Computed values

InGaZnO4 in the amorphous phase, H atom (neighbours In at 1.86 Å (which has 5 O), In at 1.88 Å (5 O), In at 2.35 Å (5 O); nearest O at 2.42 and 2.45 Å) at an O vacancy holding one H (charge -1; as H on metal; the missing O was bonded to 3 In; nearest metals In at 1.9 Å, In at 2.0 Å, In at 2.2 Å, Zn at 3.0 Å and In at 3.1 Å) / DFT (r2SCAN) (remark: such values missed their lab check, which had only other elements; a learned potential made the glass; it may ionize in a larger cell; metals trap two of the electrons, and in HSE06 such forms are almost never as stable as charge +1) / ²H NMR quadrupolar coupling parameter C_Q: 0.060 MHz / asymmetry parameter η of the electric field gradient tensor: 0.38
gas-phase dissociation Ta(NtBu)(NH2)3 → Ta(NH2)3 + NtBu / PBE0-D3(BJ)//ωB97X-D3(BJ) (remark: not checked against measurements) / bond dissociation energy at 0 K: 6.11 eV
adsorbate-free amorphous HfO2, reaction Hf(NEtMe)4 → Hf(NEtMe)3* + NEtMe* (Hf(NEtMe)4 = tetrakis(ethylmethylamido)hafnium), 1.19 nm² cell / r2SCAN+rVV10 (remark: this method missed its lab check on barriers; crowded by its periodic images; one patch of a glass that a learned potential made) / transition-state energy referenced to the reactants at infinite separation: -3.34 eV
amorphous ZnSnO3 with one added Cu atom, charge +1, Fermi level at mid-gap, mean over cells' lowest sites / PBEsol on r2SCAN geometries (remark: not checked against measurements; a learned potential made the glass) / formation energy with μ_Cu = E(bulk Cu): -0.39 eV / solution energy relative to a free Cu atom: -4.47 eV
polar orthorhombic (Pca21) HfO2 with Cd on 6.25% of the cation sites and compensating vacancies on 3.12% of the O sites, stress-free, one quasi-random Hf30Cd2O62 cell / hybrid DFT (HSE06) (remark: not checked against measurements) / Hill-averaged bulk modulus: 207 GPa / polycrystalline shear modulus in the Hill approximation: 103 GPa
clean ruthenium (0001) surface, reaction [C2H3O2]* + HfCp(OMe)3 → OMe* + [C2H3O2]Hf(C5H5)(OMe)2* (HfCp(OMe)3 = (cyclopentadienyl)trimethoxohafnium) at a full inhibitor layer of acetic acid (bound by AcOH → C2H3O2* + ½ H2; 7.6 per nm²), 1.57 nm² cell, gas at 10 Pa / transition-state theory on r2SCAN+rVV10 (remark: not checked against measurements; from a constrained structure, not a true saddle; its electronic state is in doubt; the final products' energy is unknown; with estimated vibrations) / log10 of the net rate per site in s⁻¹ at 150 °C, ignoring competing reactions: -60.1 / log10 of the net rate per site in s⁻¹ at 250 °C, ignoring competing reactions: -49.7 / log10 of the net rate per site in s⁻¹ at 350 °C, ignoring competing reactions: -42.6
Al3Sc (space group Pm-3m), coherent twin boundary on (111) / RPBE on r2SCAN geometries (remark: not checked against measurements) / fault energy per unit area: 64.5 mJ/m²
α-aluminum oxide, Si in an interstitial position, charge +4, no free-carrier scattering, 1e20 defects/cm³, averaged over directions / HSE06 (partly with r2SCAN force constants) + T-matrix and Boltzmann transport (remark: the same calculation in r2SCAN missed its lab check on dopants that give free carriers; the defect's scattering is probably a little low) / lattice thermal conductivity at 300 K with a boundary scattering length of 20 nm: 9.50 W/m-K / lattice thermal conductivity at 300 K with a boundary scattering length of 100 nm: 14.7 W/m-K / lattice thermal conductivity at 300 K with a boundary scattering length of 1000 nm: 21.9 W/m-K